Simulation summary

| Crystal | Case | Functional | Shortest In-In bond length in the cluster [Å] | Nearest-neighbour distance to surface C [Å] | Cluster net charge from Bader analysis [e] | net Hirshfeld spin moment of the cluster [μ_B] | Adhesion energy of the cluster to the support, without cluster relaxation energy (positive = attractive) [eV] |
|---|---|---|---|---|---|---|---|
| In6 cluster adsorbed on clean TiC(100) | energetically best arrangement flat on the substrate | r²SCAN+rVV10 | 3.00 | 2.35 | 1.09 | 0.0 | 8.47 |